monoclinic Sr₂PrPaBi₄ [P2/m] by r2SCAN+rVV10 => electron mass (along b) 1.3 m_e, electron mass (at 9° from [101]) 1.8 m_e, electron mass (at 10° from [10−1]) 6.7 m_e
KCu2VBr8 [P-1] by r2SCAN+rVV10 => electron mass (along a) 0.93 m_e, electron mass (at 11° from c) 46 m_e
Ca5Te4Se [Immm] by r2SCAN+rVV10 => electron mass (along b) 0.35 m_e, electron mass (along a) 0.39 m_e, electron mass (along c) 0.45 m_e
tetragonal BiGaCrO₆ [P4₂nm] by r²SCAN => electron mass (in the ab plane) 3.4 m_e
Ba2SrSb2 [P21/c] by r2SCAN+rVV10 => electron mass (along b) 0.61 m_e, electron mass (at 19° from [10−1]) 0.99 m_e, electron mass (at 6° from [101]) 1.1 m_e
triclinic C₈H₁₆LiNO [P1̄] by r2SCAN+rVV10 => electron mass (at 6° from b) 1.3 m_e, electron mass (at 11° from [101]) 1.9 m_e, electron mass (at 11° from [10−1]) 14 m_e
rhombohedral RbIrS₂ [R3̄m] by r²SCAN => electron mass (in the ab plane) 0.36 m_e, electron mass (along c) 0.69 m_e
MnInVF6 [C2] by r2SCAN+U => electron mass (at 4° from [101]) 13 m_e
monoclinic Ba₃Al₂P₄ [C2/c] by r2SCAN+rVV10 => electron mass (along c) 0.96 m_e, electron mass (along b) 1.0 m_e, electron mass (normal to the bc plane) 1.8 m_e
orthorhombic antiperovskite Ca₃GeO [Pnma] by r²SCAN => electron mass (along b) 0.17 m_e, electron mass (along a) 0.18 m_e, electron mass (along c) 0.19 m_e
Cs2PbPuSe4 [P2/m] by r2SCAN+rVV10 => electron mass (along b) 3.4 m_e, electron mass (along [10−1]) 7.1 m_e
KNa2TiCl6 [P1] by r2SCAN+U+rVV10 => electron mass (at 5° from [11−1]) 15 m_e, electron mass (at 11° from [111]) 22 m_e
monoclinic Ce₂AlVO₆ [P2₁/c] by r2SCAN+U => electron mass (at 15° from c) 3.9 m_e, electron mass (at 15° from the normal to the bc plane) 7.8 m_e, electron mass (along b) 12 m_e
K2Ce2CoO6 [C2/m] by r2SCAN+U => electron mass (along b) 16 m_e, electron mass (along a) 19 m_e
BaMgSbF7 [P21/c] by r²SCAN => electron mass (at 13° from a) 1.9 m_e, electron mass (along b) 2.4 m_e, electron mass (at 13° from the normal to the ab plane) 2.5 m_e
rhombohedral Li₂PbIrO₆ [R3] by r²SCAN => electron mass (in the ab plane) 1.6 m_e, electron mass (along c) 1.5 m_e
monoclinic Cs₂VBr₄F₂ [C2/m] by r2SCAN+U+rVV10 => electron mass (at 13° from c) 13 m_e, electron mass (at 13° from the normal to the bc plane) 29 m_e
monoclinic Fe₂InO₄ [Cm] by r2SCAN+U => electron mass (along b) 1.1 m_e, electron mass (at 13° from c) 1.1 m_e, electron mass (at 13° from the normal to the bc plane) 1.7 m_e
monoclinic BaAlBO₄ [Cm] by r²SCAN => electron mass (at 15° from c) 0.45 m_e, electron mass (at 15° from the normal to the bc plane) 0.55 m_e, electron mass (along b) 0.59 m_e
triclinic UH₄C₈O₆ [P1̄] by r2SCAN+rVV10 => electron mass (at 5° from [01−1]) 48 m_e
SrErCuTe3 [Cmcm] by r2SCAN+rVV10 => electron mass (along a) 0.27 m_e, electron mass (along b) 0.90 m_e, electron mass (along c) 0.92 m_e
monoclinic Rb₂NpCl₄F₂ [C2/m] by r2SCAN+rVV10 => electron mass (along b) 3.9 m_e
triclinic C₁₆H₁₉BrN₂O [P1̄] by r2SCAN+rVV10 => electron mass (at 5° from [110]) 3.3 m_e, electron mass (at 16° from [1−1−1]) 33 m_e, electron mass (at 21° from [101]) 50 m_e
CsCu2Br3 [Cmcm] by r2SCAN+rVV10 => electron mass (along b) 0.34 m_e, electron mass (along a) 0.34 m_e, electron mass (along c) 0.39 m_e